DFT results

crystal & symmetry & system & method & remark & ionization energy [eV] \\
\hline
orthorhombic YWN$_3$(0 0 1) slab & Cmcm & 6.0 Å film & HSE06 hybrid DFT & - & 6.90 \\
trigonal GaTeSiAs & P3m1 & two-dimensional crystal, 2 layers & r2SCAN+D4 & doubtful & 5.61 \\